Computed values

crystal  case  functional  result
neutral Al atom interacting with a neutral Y atom in vacuum  different orbitals for different spins, lowest state found  scalar-relativistic r²SCAN  ⟨S²⟩ at 0.5 Å 2.01; ⟨S²⟩ at 0.6 Å 0.00; ⟨S²⟩ at 0.7 Å 0.00; ⟨S²⟩ at 0.8 Å 0.00; ⟨S²⟩ at 0.9 Å 6.07; ⟨S²⟩ at 1 Å 6.09
neutral Li atom interacting with a neutral K atom in vacuum  different orbitals for different spins, lowest state found  scalar-relativistic r²SCAN  ⟨S²⟩ at 0.05 Å 6.00; ⟨S²⟩ at 0.07 Å 6.00; ⟨S²⟩ at 0.1 Å 6.00; ⟨S²⟩ at 0.125 Å 6.00; ⟨S²⟩ at 0.15 Å 2.01; ⟨S²⟩ at 0.2 Å 2.00
an isolated pair of neutral He and Nb atoms  lowest electronic state found, spin-unrestricted  scalar-relativistic r²SCAN  ⟨S²⟩ at 2.2 Å 8.75
an isolated pair of neutral Br and Tc atoms  lowest electronic state found, spin-unrestricted  scalar-relativistic r²SCAN  ⟨S²⟩ at 0.7 Å 2.01; ⟨S²⟩ at 0.8 Å 2.01; ⟨S²⟩ at 0.9 Å 2.00; ⟨S²⟩ at 1 Å 2.07; ⟨S²⟩ at 1.1 Å 2.01; ⟨S²⟩ at 1.2 Å 0.00
neutral Mo atom interacting with a neutral Ag atom in vacuum  different orbitals for different spins, lowest state found  scalar-relativistic r²SCAN  ⟨S²⟩ at 1.3 Å 3.79; ⟨S²⟩ at 1.4 Å 3.78; ⟨S²⟩ at 1.5 Å 8.76; ⟨S²⟩ at 1.6 Å 8.76; ⟨S²⟩ at 1.8 Å 8.77; ⟨S²⟩ at 2 Å 8.81
neutral In atom interacting with a neutral Cs atom in vacuum  different orbitals for different spins, lowest state found  scalar-relativistic r²SCAN  ⟨S²⟩ at 1.4 Å 2.02; ⟨S²⟩ at 1.5 Å 2.01; ⟨S²⟩ at 1.6 Å 2.01; ⟨S²⟩ at 1.8 Å 2.01; ⟨S²⟩ at 2 Å 2.01; ⟨S²⟩ at 2.2 Å 2.01
isolated neutral La–La diatomic system  different orbitals for different spins, lowest state found  scalar-relativistic r²SCAN  ⟨S²⟩ at 2.4 Å 0.21; ⟨S²⟩ at 2.6 Å 12.01
an isolated pair of neutral Ru and Tl atoms  lowest electronic state found, spin-unrestricted  scalar-relativistic r²SCAN  ⟨S²⟩ at 0.4 Å 3.76; ⟨S²⟩ at 0.45 Å 3.78; ⟨S²⟩ at 0.5 Å 0.75; ⟨S²⟩ at 0.6 Å 0.75; ⟨S²⟩ at 0.7 Å 0.76; ⟨S²⟩ at 0.8 Å 0.76
neutral Al atom interacting with a neutral Re atom in vacuum  different orbitals for different spins, lowest state found  scalar-relativistic r²SCAN  ⟨S²⟩ at 1.2 Å 2.01; ⟨S²⟩ at 1.3 Å 2.02; ⟨S²⟩ at 1.4 Å 6.03; ⟨S²⟩ at 1.5 Å 6.04; ⟨S²⟩ at 1.6 Å 6.04; ⟨S²⟩ at 1.8 Å 6.07
neutral As atom interacting with a neutral Kr atom in vacuum  different orbitals for different spins, lowest state found  scalar-relativistic r²SCAN  ⟨S²⟩ at 0.7 Å 0.77; ⟨S²⟩ at 0.8 Å 0.76; ⟨S²⟩ at 0.9 Å 0.76; ⟨S²⟩ at 1 Å 0.76; ⟨S²⟩ at 1.1 Å 0.76; ⟨S²⟩ at 1.2 Å 0.76
neutral C atom interacting with a neutral Au atom in vacuum  different orbitals for different spins, lowest state found  scalar-relativistic r²SCAN  ⟨S²⟩ at 0.2 Å 0.76; ⟨S²⟩ at 0.25 Å 0.76; ⟨S²⟩ at 0.3 Å 0.76; ⟨S²⟩ at 0.35 Å 0.76; ⟨S²⟩ at 0.4 Å 0.76; ⟨S²⟩ at 0.45 Å 0.76
an isolated pair of neutral Cl and Y atoms  lowest electronic state found, spin-unrestricted  scalar-relativistic r²SCAN  ⟨S²⟩ at 0.2 Å 0.00; ⟨S²⟩ at 0.25 Å 0.00; ⟨S²⟩ at 0.3 Å 0.00; ⟨S²⟩ at 0.35 Å 0.00; ⟨S²⟩ at 0.4 Å 2.00; ⟨S²⟩ at 0.45 Å 0.00